Computed values

With PBEsol, we obtain for tetragonal CoIr (space group P4/mmm) (remark: doubtful: the cell and its end members may not have kept one structure) an alloy formation energy referenced to the Fm-3m phases of iridium and cobalt of 13.95 meV/atom.